Computed values

hexagonal SnV (P6/mmm) by HSE06 (remark: doubtful: it includes the strain energy of another functional's geometry) => formation energy -0.1 eV per atom
monoclinic VP<sub>4</sub> (C2/c) by PET-MAD-S 1.6 (machine-learned potential) => formation energy -0.4 eV per atom
hexagonal SnPtU (P-62m) by PBEsol+D3(BJ)-ATM => formation energy -0.4 eV per atom
triclinic Hg<sub>4</sub>CdSe<sub>3</sub>S<sub>2</sub> (P1) by PET-OMAD-S (machine-learned potential) => formation energy -0.3 eV per atom
SiC3O8 (C2) by HSE06 => formation energy -1.4 eV per atom
Sc4AgZn2Al (R-3m) by PET-MAD-S 1.6 (machine-learned potential) => formation energy -0.4 eV per atom
LaPdBi2 (P4/nmm) by BLYP (remark: doubtful: it includes the strain energy of another functional's geometry) => formation energy -0.6 eV per atom
ScPt5Zn4 (P4/mmm) by PET-OMAD-S (machine-learned potential) => formation energy -0.7 eV per atom
Mn2Rh3Sb (P-3m1) by r²SCAN => formation energy -0.5 eV per atom
orthorhombic AlInO<sub>3</sub> (Pnma) by WC (remark: doubtful: it includes the strain energy of another functional's geometry) => formation energy -2.3 eV per atom
monoclinic BiSbSeTe<sub>2</sub> (Cm) by MACE-MPA-0+D3(BJ) (machine-learned potential) => formation energy -0.3 eV per atom
trigonal Ba<sub>2</sub>SeH<sub>2</sub> (P-3m1) by BLYP => formation energy -1.4 eV per atom